Calculated properties

| Crystal | Symmetry | Case | Method | Remark | Result |
|---|---|---|---|---|---|
| trigonal Se | - | neutral Se vacancy, supercell of 27 atoms | DFT (LDA) | - | computed HOMO-LUMO energy gap ΔEHL 0.000 eV |
| HgCd₂S₂Se | P3m1 | - | DFT (LDA) | - | computed HOMO-LUMO energy gap ΔEHL 0.000 eV |
| zinc-blende SiGe | F-43m | neutral Ge vacancy, 32-atom cell | DFT (LDA) | doubtful: the moment doesn't fit the electron count, so bands are partly filled on this k-mesh | computed HOMO-LUMO energy gap ΔEHL 0.000 eV |
| InAs | - | neutral interstitial As, supercell of 32 atoms | vdW-DF-C09 | doubtful: the moment doesn't fit the electron count, so bands are partly filled on this k-mesh | computed HOMO-LUMO energy gap ΔEHL 0.000 eV |
| In3AlP3Sb | R3m | neutral P-on-Al antisite, 32-atom cell | DFT-PBEsol | - | computed HOMO-LUMO energy gap ΔEHL 0.000 eV |
| BC8 Si | - | substitutional As atom, substituted fraction x = 1/32 | DFT-r2SCAN | - | computed HOMO-LUMO energy gap ΔEHL 0.000 eV |
| Mo₂S₂SeTe | P3m1 | - | DFT-HSE06 | - | computed HOMO-LUMO energy gap ΔEHL 0.000 eV |
| zircon-type YAsO4 | I41/amd | neutral Y interstitial, 36-atom cell | DFT-HSE06 | - | computed HOMO-LUMO energy gap ΔEHL 1.095 eV; net spin magnetisation per cell 0.998 Bohr magnetons; largest local magnetic moment (spin contribution) 0.146 Bohr magnetons |